{"compound": "boron at a Σ7 (321)[-111] symmetrical tilt grain boundary in body-centered cubic molybdenum", "system": "interstitial, 2.69 solute atoms/nm²", "method": "r²SCAN", "remark": "the solute changed the boundary's structure", "nearest-neighbor B-Mo distance (shortest) [angstrom]": 2.20, "QTAIM (Bader) atomic charge of the B solute [e]": -1.06, "grain boundary expansion relative to the clean boundary, measured along the boundary normal [angstrom]": 0.12}